DFT results

* wurtzite GaN, In–Mn complex (In_Ga–Mn_Ga), charge +1, spin 3/2, about C1 symmetry, nucleus: Ga with 4 N at 1.93 to 1.99 Å, 3.21 Å from the atom with the most spin: PBEsol on HSE06 geometries (remark: the isotropic part lacks core polarization) A_iso(⁶⁹Ga) 30.4 MHz, axial hyperfine coupling constant b of ⁶⁹Ga (with A∥ = a + 2b) 2.66 MHz
* a-InGaO (In:Ga = 1:1), Ga atom (bonded to 4 O; to 5 O without the defect; 2.04 Å from the defect) at an O vacancy (charge 0; the missing O was bonded to 2 In and 2 Ga; nearest metals In at 2.0 Å, Ga at 2.0 Å, Ga at 2.4 Å, In at 2.9 Å and In at 3.4 Å): DFT (r2SCAN) (remark: not checked against measurements; a learned potential made the glass; with the core hole its sign may differ) Ga 1s binding energy shift in the initial-state approximation, relative to the Ga mean in the pristine film 0.65 eV, Ga 1s BE shift (initial state only, same atom, defective minus pristine) 0.56 eV
* clean silicon (111) surface with a 2×2 array of adatoms, reaction SiH2I2(g) → SiH2I* + I* (dissociative adsorption; SiH2I goes to the Si rest atom and I to the Si adatom) at an adatom and the nearest rest atom (bare Si and bare Si), A = 1.54 nm² per surface cell: transition-state theory on r2SCAN+rVV10 (remark: this method missed its lab check on barriers) lg(r/s⁻¹) per free surface site, gas → TS, 1 Torr, 400 °C 2.3, lg(r/s⁻¹) per free surface site, gas → TS, 1 Torr, 600 °C 1.9, lg(r/s⁻¹) per free surface site, gas → TS, 1 Torr, 800 °C 1.7, lg(r/s⁻¹) per free surface site, gas → TS, 1 Torr, 1000 °C 1.6, log₁₀ of the first-order rate constant for reaction from the adsorbed state, in s⁻¹, at 400 °C 10.3, log₁₀ of the first-order rate constant for reaction from the adsorbed state, in s⁻¹, at 600 °C 10.7
* Ir(111) surface with a 1/4 ML (2×2) oxygen overlayer in fcc hollow sites, surface Ir atom (bonded to O and 9 Ir, and to Ti of the adsorbate; 1.2 Å below the adsorbate-free surface's top heavy atom; one of 2 alike) beside reacted TiI4 (split into I3Ti (on Ir and O) and I (on Ir)), adsorbate coverage of 0.98 per nm²: r2SCAN ΔSCF on r2SCAN+rVV10 geometries (remark: its lab check passed, but had no case like this; other products may be lower) Ir 4f7/2 core-level binding energy relative to EF (calibrated against one experimental peak) 60.63 eV, Ir 4f7/2 binding energy shift relative to the substrate peak -0.18 eV, initial-state contribution to the substrate-referenced iridium 4f7/2 binding-energy shift -0.31 eV, relaxation contribution to the Ir 4f7/2 chemical shift with respect to the substrate peak 0.13 eV
* amorphous oxide with a metal composition of In:Ga:Zn = 1:1:4, In atom (with a share of the trapped electrons; neighbours O at 2.04, 2.10 and 2.30 Å; nearest metal Zn at 2.73 Å; 1.82 Å from the defect) at an O vacancy holding one H (charge -1; as H on metal; the missing O was bonded to 1 In and 2 Zn; nearest metals Zn at 1.6 Å, Zn at 1.8 Å, In at 1.8 Å, In at 2.8 Å and Zn at 2.8 Å): HSE06 ΔSCF on r2SCAN geometries (remark: not checked against measurements; a learned potential made the glass; metals trap two of the electrons, and in HSE06 such forms are almost never as stable as charge +1; without the cell's charged background, about 0.2 eV higher per unit of positive charge) core-electron binding energy shift ΔCEBE of In 3d from the In mean in the defect-free film -0.24 eV
* interstitial F near the interface of amorphous HfO2 on amorphous InGaZn4O7, 4.6 Å into the amorphous HfO2 from interface 1, bonded to 2 Hf at charge +1, bonded to 3 Hf at charge -1: hybrid DFT (HSE06) (remark: one site in one model; shallow levels aren't counted; includes a wider rearrangement of the stack; its depth differs with its charge) stable defect charge at EF − EV = 0, with EV that of a-InGaZn4O7 1 e, thermodynamically stable charge state for EF at the a-InGaZn4O7 CBM -1 e
* Co substituting for Ti at the (113) twin boundary in C54 TiSi2, substituting for Ti 2.0 Å from the boundary plane, one solute atom per 0.72 nm², with a the shortest axis and c the longest: DFT (r2SCAN) (remark: not checked against measurements) E_seg vs. substitutional solute in bulk TiSi2 (E_seg < 0: segregation favored) -0.44 eV
* zinc-blende SiGe (space group F-43m), interstitial Co, an ordered alloy, charge 0, spin 3/2, about Td symmetry, nucleus: Ge with 4 Si at 2.40 to 2.41 Å, 4.86 Å from the atom with the most spin, mean of 4 alike: PBEsol on HSE06 geometries (remark: not a gapped ground state in this method; the isotropic part lacks core polarization) isotropic ⁷³Ge hyperfine constant -7.99 MHz, ⁷³Ge anisotropic hf coupling A_aniso (A∥ = A_iso + 2A_aniso) -0.12 MHz